{"formula": "IrF₆* + AlH₂* → IrF₅* + AlH₂F* on Ir(111)", "xc": "rev-vdW-DF2", "remark": "this method puts whole depositions too far uphill; a bond is so stretched that an adsorbate may be little more than its pieces", "ΔrE for separately adsorbed species [eV]": -3.14}
{"formula": "the reaction SiH2Cl* → SiHCl* + H* on Ni-terminated δ-Ni2Si(100) (axes b < a < c)", "xc": "optB88-vdW//rev-vdW-DF2", "remark": "not checked against measurements", "ΔrE for separately adsorbed species [eV]": 0.30}
{"formula": "amorphous SiCN:H with a hydrogen content of 39 at.% (simulation cell Si₃₆N₂₂C₂₈H₅₄)", "case": "reaction Si-CH3 + CH3OH → Si-OCH3 + CH4 of one molecule with one Si-CH3 bond, at one 1.87 Å bond picked as typical, with the attacked Si bonded to 1 N and 3 C, and the leaving C to 3 H and 1 Si at angles of 111°, 111° and 112° to the bond", "xc": "rev-vdW-DF2 on r2SCAN+rVV10 geometries", "remark": "the same calculation in r2SCAN+rVV10 missed its lab check on reaction energies; the glass is a bond-switching model", "reaction energy (relative to the gas-phase molecule and pristine glass, by-product in the gas phase, negative if exothermic) [eV]": -1.28}
{"formula": "surface reaction CH₃C(CH₃)NC(CH₃)NC(CH₂)CH₂* + O* ⟶ CH₃C(CH₂)NC(CH₃)NC(CH₂)CH₂* + OH* on the Cu(111) slab", "xc": "r2SCAN+rVV10//rev-vdW-DF2", "remark": "not checked against measurements", "ΔrE for separately adsorbed species [eV]": -0.70}
{"formula": "reaction Ru(acac)* + H* → Ru* + Hacac* on Ru(0001)", "case": "Hacac: acetylacetone (enol), acac: acetylacetonate", "xc": "r2SCAN+rVV10//rev-vdW-DF2", "remark": "this method puts whole depositions too far uphill", "ΔrE for separately adsorbed species [eV]": 0.38}
{"formula": "the reaction SiOH* → OH* + Si* on Mo(111)", "xc": "r2SCAN+rVV10//rev-vdW-DF2", "remark": "not checked against measurements", "ΔrE for separately adsorbed species [eV]": -0.56}
{"formula": "the reaction CH3Cl* → CH3* + Cl* on Si-terminated NbSi2(10-12)", "xc": "r2SCAN+rVV10//rev-vdW-DF2", "remark": "not checked against measurements", "ΔrE for separately adsorbed species [eV]": -2.19}
{"formula": "reaction Ni(Me-amd)* + O* → Ni* + CH3NC(CH3)(O)NCH3* on Ni(111)", "case": "Me-amd: N,N'-dimethylacetamidinate", "xc": "RPBE//rev-vdW-DF2", "remark": "this method puts whole depositions too far uphill", "ΔrE for separately adsorbed species [eV]": 1.62}
{"formula": "methylated amorphous SiO₂ with 2.8 × 10¹⁴ Si-CH₃/cm² and 1.4 × 10¹⁴ OH/cm² (SiOCH model)", "case": "reaction [C4H7O2]* + Ru(tmm)(CO)3 → [C4H7O2]Ru(tmm)(CO)2* + CO (Ru(tmm)(CO)3 = tricarbonyl(trimethylenemethane)ruthenium) at a full inhibitor layer of butanoic acid (bound by nPrCOOH + OH* → C4H7O2* + H2O; 0.7 per nm²), 1.45 nm² cell", "xc": "r2SCAN+rVV10", "remark": "not checked against measurements; one patch of a glass that a learned potential made; the slab may have a lower form", "ΔE, separated reactants → adsorbed products [eV]": 0.94, "overall reaction energy, separated reactants to separated products [eV]": 1.12}
{"formula": "elementary step COOH* + * → CO₂* + H* on Co(0001)", "xc": "optB88-vdW//rev-vdW-DF2", "remark": "not checked against measurements", "ΔrE for separately adsorbed species [eV]": -0.21}
{"formula": "the reaction Ti(C2H5)Br3* → TiBr3* + C2H5* on Al-terminated γ-TiAl(110)", "xc": "rev-vdW-DF2", "remark": "this method puts whole depositions too far uphill", "ΔrE for separately adsorbed species [eV]": 0.29}
{"formula": "the reaction SiH2N(C(CH3)(NCH(CH3)2))(CH(CH3)2)* → iPr-amd* + SiH2* on Ni/Si-terminated NiSi(010) (axes b < a < c)", "case": "iPr-amd: N,N'-diisopropylacetamidinate", "xc": "rev-vdW-DF2", "remark": "not checked against measurements", "ΔrE for separately adsorbed species [eV]": -0.57}
{"formula": "the reaction AlCl3* + NiCl2* → AlCl4* + NiCl* on Al/Ni-terminated NiAl(110)", "xc": "optB88-vdW//rev-vdW-DF2", "remark": "this method puts whole depositions too far uphill", "ΔrE for separately adsorbed species [eV]": 0.44}
{"formula": "reaction Mo((CH3)3CN)2(N(CH3)2)(NH)* → Mo((CH3)3CN)2(N(CH3)2)N* + H* on Mo/N-terminated β-Mo2N(001)", "xc": "rev-vdW-DF2", "remark": "this method puts whole depositions too far uphill; the program warned about an electronic state", "ΔrE for separately adsorbed species [eV]": 0.12}
{"formula": "the reaction N2H4* + Cl* → NH2NH* + HCl* on Rh(111)", "xc": "RPBE//rev-vdW-DF2", "remark": "not checked against measurements", "ΔrE for separately adsorbed species [eV]": 1.00}
{"formula": "elementary step CH₃C(CH₂)C(CH₂)CH₂* → CH₂C(CH₂)C(CH₂)CH₂* + H* on the Ru/Si-terminated (110) surface of RuSi in the CsCl structure type", "xc": "rev-vdW-DF2", "remark": "not checked against measurements", "ΔrE for separately adsorbed species [eV]": 0.46}